Simulation summary

aminated m-HfO₂(001) (3.8 μ-NH₂ nm⁻², 3.8 μ-OH nm⁻²), surface Hf atom (bonded to 6 O and N; 1.6 Å below the surface's top heavy atom; one of 4 alike) / HSE06 ΔSCF on r2SCAN+rVV10 geometries (remark: its lab check passed, but had no case like this; the surface is metastable, as it has a lower form; its calibration, in a metal, may not carry over; less sure for a transition metal in a compound) / Hf 4f7/2 CEBE (vs. vacuum, calibrated to one measured line): 20.78 eV